{"compound": "gamma-Nb₄N₃", "system": "+0.75% biaxial strain in the (110) plane", "method": "GGA-PBE", "lattice strain perpendicular to the (110) planes [%]": -0.564}
{"compound": "MoWTe₄", "space_group": "Pm", "method": "rVV10", "formation enthalpy [eV atom⁻¹]": -0.09}
{"compound": "GaInSc₂O₆", "space_group": "R3", "method": "vdW-DF-cx", "hole effective mass (harmonic mean over directions) [m₀]": 2.865}
{"compound": "C5Si", "space_group": "P3m1", "system": "+1.5% biaxial strain in the (0001) plane", "method": "GGA-PBEsol", "remark": "without LO-TO splitting", "ω_max(Γ) [1/cm]": 1227}
{"compound": "PtSi", "space_group": "F4̄3m", "observed": "PtSi (orthorhombic, Pnma): density 12.4 g/cm³ (298 K)", "method": "GGA-PBE", "density [g/cm^3]": 9.267, "⟨dNN⟩ [Å]": 2.351, "cell length a [Å]": 5.428, "minimum Pt–neighbor distance d_min [Å]": 2.351}
{"compound": "Mo5Ge3", "space_group": "I4/mcm", "system": "-1.6% biaxial strain in the (001) plane", "method": "PET-MAD-S 1.6 (machine-learned potential)", "V/N [Å³ per atom]": 14.7}
{"compound": "GeSSe", "system": "atomically thin sheet", "method": "DFT-LDA", "average in-plane Young's modulus Y2D [N/m]": 46.04}
{"compound": "Ni₅Pd₃Si₈", "space_group": "Cm", "method": "GGA-PBEsol", "remark": "doubtful: it includes the strain energy of another functional's geometry", "formation enthalpy [eV atom⁻¹]": -0.55}
{"compound": "CdMnSeTe", "space_group": "P3m1", "method": "MACE-MPA-0 (machine-learned potential)", "G_VRH [GPa]": 12.70, "polycrystalline Young's modulus (Hill) [GPa]": 34.20, "single-crystal elastic constant C11 [GPa]": 56.07, "single-crystal elastic constant C12 [GPa]": 30.65, "single-crystal elastic constant C13 [GPa]": 25.25, "single-crystal elastic constant C33 [GPa]": 60.07}
{"compound": "TiZrCa₂O₆", "space_group": "Amm2", "method": "GGA-PBE", "remark": "doubtful", "hole effective mass (harmonic mean over directions) [m₀]": 1.694}
{"compound": "CoRu3GeSi3", "space_group": "Pm", "method": "GGA-PBEsol", "net spin moment [μB per atom]": 0.05}
{"compound": "AlIn₂P₃", "space_group": "I4̄m2", "method": "PET-OMat-S (machine-learned potential)", "lowest zone-centre optic mode frequency (negative when imaginary) [1/cm]": 66.24}